Q: What does r²SCAN, against HSE06's band edges give for Fe on Ge's site in Be2SnGeP4 (space group I-4)?
A: The defect's donor level, below the conduction-band bottom is 1.57 eV, the defect's acceptor level, above the valence-band top is 0.52 eV and the defect's deepest level, from the nearer band edge is 0.52 eV.

Q: What does r²SCAN give for PdZrF6 (palladium zirconium fluoride) (space group R-3)?
A: The largest atomic moment is 1.47 μB, the magnetisation is 0.00 T and the lead of parallel spins over the best other order is -6 meV per magnetic atom.